| compound | space group | functional | transverse elastic wave velocity in the polycrystal [km s⁻¹] | Debye temperature (elastic) [K] |
|---|---|---|---|---|
| Cd2Mg2SeTe3 | Pmm2 | DFT-PBEsol | 1.663 | 175.5 |
| Nb2VIr | Ama2, no. 40 | PET-MAD-S 1.6 (machine-learned potential) | 2.762 | 365.0 |